First-principles data

SevenNet-l3i5 (machine-learned potential) run on iron(II) selenate in #31 (remark: not the ground state) finished: B0 = 67 GPa